Simulation summary

With HSE, we obtain for substitutional In on the Si site (InSi) in Y6Si2SbTe3 [P-1] (substituted fraction x = 1/6) (remark: doubtful: it includes the strain energy of another functional's geometry) a substitution energy of 1.50 eV. Calculations on Cd substituting for Ge in Y5Ge3 [P63/mcm] (1 in 12) with DFT-LDA (remark: doubtful: it includes the strain energy of another functional's geometry) yield a substitution energy of 2.17 eV. Calculations on substitutional Pb on the Ag site (PbAg) in AgCu4Al3 [Pmma] (substituted fraction x = 1/4) with HSE (remark: doubtful) yield a substitution energy of 1.48 eV. With r²SCAN, we obtain for substitutional Sb on the Sn site (SbSn) in HgSnAs2 [I-42d] (substituted fraction x = 1/8) a substitution energy of 0.99 eV. Calculations on substitutional Pd on the Pt site (PdPt) in Pt2Cu5Ge [Pbam] (substituted fraction x = 1/8) with HSE yield a substitution energy of 0.03 eV. Calculations on substitutional Cl on the As site (ClAs) in SC16 GaAs [Pa-3] (substituted fraction x = 1/16) with DFT-LDA (remark: doubtful: it includes the strain energy of another functional's geometry) yield a substitution energy of -0.12 eV. Calculations on substitutional Mo on the Ir site (MoIr) in NbIr3 [Pm-3m] (substituted fraction x = 1/24) with DFT-LDA (remark: doubtful: it includes the strain energy of another functional's geometry) yield a substitution energy of 0.91 eV. With GGA-PBEsol, we obtain for Ge substituting for Pb (6-fold site) in Pd3Pb2Se2 [R-3m] (1 in 8) a substitution energy of 0.64 eV. Calculations on substitutional Cu on the Fe site (CuFe) (site 2 of 3) in Fe3Co [C2/m] (substituted fraction x = 1/24) with r²SCAN yield a substitution energy of 0.88 eV. With PET-OMat-S (machine-learned potential), we obtain for substitutional Ag on the Rh site (AgRh) in MnFeRh4Al2 [P4/mmm] (substituted fraction x = 1/16) a substitution energy of 1.56 eV. Calculations on Ge substituting for As (9-fold site) in SrRh6As4 [P-6m2] (1 in 12) with MACE-MPA-0 (machine-learned potential) yield a substitution energy of -0.29 eV. With r²SCAN, we obtain for substitutional Nb on the Ti site (NbTi) (next to 8 Al and 4 Ti) in Ti3InAl2 [P4/mmm] (substituted fraction x = 1/12) a substitution energy of 0.09 eV. Calculations on In substituting for W (site 1 of 2) in SnW2MoS8 [Pmm2] (1 in 4) with r2SCAN+D3(BJ) yield a substitution energy of 3.69 eV. With r2SCAN+rVV10, we obtain for substitutional Mn on the Zn site (MnZn) in kesterite Cu2ZnGeS4 [I-4] (substituted fraction x = 1/5) (remark: doubtful: it includes the strain energy of another functional's geometry) a substitution energy of -0.25 eV. With HSE, we obtain for substitutional Rh on the Nb site (RhNb) in AlB2-type NbB2 (substituted fraction x = 1/8) (remark: doubtful: it includes the strain energy of another functional's geometry) a substitution energy of 2.64 eV. With GGA-PBEsol, we obtain for substitutional Cs on the Ba site (CsBa) in BaAg3In4 [P4/mmm] (substituted fraction x = 1/4) a substitution energy of 1.75 eV. With DFT-LDA, we obtain for substitutional Cd on the Ga site (CdGa) (site 3 of 5) in ordered GaP0.8Sb0.2 [Cm] (substituted fraction x = 1/15) (remark: doubtful: it includes the strain energy of another functional's geometry) a substitution energy of 0.86 eV. Calculations on substitutional In on the Ge site (InGe) (next to 2 Ir and 2 Ni) in La2Ni3IrGe4 [Cmm2] (substituted fraction x = 1/12) with GGA-PBEsol yield a substitution energy of 0.97 eV. Calculations on substitutional Ga on the Hg site (GaHg) in ordered Mg0.25Hg0.25Zn0.5Se [Cm] (substituted fraction x = 1/4) with PET-MAD-S 1.6 (machine-learned potential) yield a substitution energy of -0.70 eV. Calculations on substitutional Ag on the Mg site (AgMg) in MgPtCu4 [F-43m] (substituted fraction x = 1/4) with HSE yield a substitution energy of 1.21 eV. Calculations on Nb substituting for Ti (next to 7 Co and 7 Ti) in Ti4Co3 [R-3] (1 in 16) with r²SCAN (remark: doubtful: the cells may be in different spin or electronic states, so their differences needn't come from the stated change) yield a substitution energy of 0.36 eV. Calculations on substitutional W on the Mo site (WMo) (8-fold site) in Nb4Mo3Ru7 [P2/m] (substituted fraction x = 1/6) with GGA-PBEsol yield a substitution energy of -0.18 eV. With GGA-PBEsol, we obtain for substitutional Ag on the Hg site (AgHg) in ordered Mg0.5Hg0.5Te [Pmn21] (substituted fraction x = 1/8) a substitution energy of 0.74 eV. Calculations on Sn substituting for Pb (8-fold site) in Th5Pb4 [P63/mcm] (1 in 16) with HSE yield a substitution energy of -0.46 eV. With GGA-PBEsol, we obtain for substitutional P on the N site (PN) (site 2 of 2) in MgCN2 [Pnma] (substituted fraction x = 1/16) a substitution energy of 3.43 eV. Calculations on Bi substituting for Ge in Sc2Ge [P4/nmm] (1 in 8) with WC (remark: doubtful: it includes the strain energy of another functional's geometry) yield a substitution energy of 0.43 eV. With PBEsol+D3(BJ), we obtain for Pb substituting for Mg in MgAl2O4 spinel [Fd-3m] (1 in 8) (remark: doubtful: it includes the strain energy of another functional's geometry) a substitution energy of 6.32 eV. Calculations on In substituting for Zn (site 1 of 3) in Mg2Zn3Se2Te3 [Cm] (1 in 9) with PBEsol+D3 (remark: doubtful: it includes the strain energy of another functional's geometry) yield a substitution energy of 0.71 eV. With HSE, we obtain for substitutional Zr on the W site (ZrW) in Nb5WC3 [P3m1] (substituted fraction x = 1/4) a substitution energy of -0.89 eV. Calculations on substitutional As on the Al site (AsAl) (3-fold site) in D011 NiAl3 (substituted fraction x = 1/24) with optB88-vdW (remark: doubtful: it includes the strain energy of another functional's geometry) yield a substitution energy of 0.87 eV. With PET-OMat-S (machine-learned potential), we obtain for substitutional Co on the Ge site (CoGe) (site 1 of 2) in Ge3Te4 [R-3m] (substituted fraction x = 1/12) (remark: doubtful: it includes the strain energy of another functional's geometry) a substitution energy of -0.68 eV. With HSE, we obtain for substitutional W on the Ge site (WGe) (site 2 of 3) in CaGe2O5 [P-1] (substituted fraction x = 1/12) a substitution energy of 0.09 eV.